Simulation summary

crystal; space group; theory; reflectance (450 nm) [%]; reflectance (550 nm) [%]; reflectance (633 nm) [%]; reflectance (650 nm) [%]
Zr2Co; Immm; r2SCAN; 53; 55; 56; 56
Ni6PtB3; P2_1/m; r2SCAN; 49; 55; 59; 59
MnNiRhGe; I-4m2; r2SCAN; 49; 50; 51; 51
AgPdSe2; R-3m; r2SCAN; 65; 75; 74; 74
CaAg2Sn2; C2/m; r2SCAN; 49; 44; 42; 41
Pd7ZnP2Te2; I4/mmm; r2SCAN; 63; 69; 69; 69
Y8GeTe4S3; R-3m; r2SCAN+rVV10; 28; 32; 40; 41
Y2MgNi; P4/mmm; r2SCAN; 50; 53; 50; 51
CsCuPaS4; P2_1/m; r2SCAN+rVV10; 26; 38; 34; 34
Sc3ZrPd4; R-3m; r2SCAN; 23; 45; 59; 61
CuAg4In; P4/mmm; r2SCAN; 71; 74; 74; 76
ZrNi2B2; I4/mmm; r2SCAN; 46; 54; 60; 61